compound  space group  functional  result
K₂Na₂HgP₂  No. 166  r²SCAN+rVV10  m* of holes parallel to the (001) plane 3.5 m₀; effective mass of holes in the c direction 3.2 m₀
distrontium cerate (Sr₂CeO₄)  No. 55  r²SCAN  mh* along b 4.7 m₀; effective mass of holes in the a direction 5.0 m₀; effective mass of holes in the c direction 5.2 m₀
Gd₂GeO₅  No. 15  r²SCAN  hole effective mass mh* at 2° from [001] 1.6 m₀; mh* along b 16 m₀
C9H13AgBr2N4S  P-1  r²SCAN+rVV10  hole effective mass mh* at 21° to the [11̄0] axis 8.8 m₀; hole effective mass mh* at 18° from [001] 16 m₀
CsTlSiSeS₂  No. 12  r²SCAN+rVV10  mh* along b 0.55 m₀; hole effective mass mh* at 7° from [001] 5.2 m₀; mh* (7° from a*) 7.0 m₀
Tl₂CaTa₂O₇  No. 12  r²SCAN+rVV10  mh* (2° from a*) 1.0 m₀; mh* along b 1.2 m₀; hole effective mass mh* at 2° from [001] 1.8 m₀
C₈H₁₀  No. 14  r²SCAN+rVV10  hole effective mass mh* at 2° from [001] 4.0 m₀; mh* along b 26 m₀; mh* (2° from a*) 31 m₀
Na₂AgTiF₈  No. 65  r²SCAN  effective mass of holes in the a direction 8.9 m₀; effective mass of holes in the c direction 24 m₀